[r²SCAN] Nb2FeNi9 (P4/mmm): ΔE_f = -0.15 eV per atom
[PBEsol] Zn4SSe2Te (Pmm2), at 4 GPa (remark: doubtful): n_∞ (orientational average) = 2.751
[rSCAN] CoWAs2 (P63/mmc) (remark: doubtful: it includes the strain energy of another functional's geometry): ΔE_f = -0.10 eV per atom
[PET-OMat-S (machine-learned potential)] CaMgCoGa2 (P4/mmm): min. optical phonon freq. at Γ (imag. as negative) = 50.57 1/cm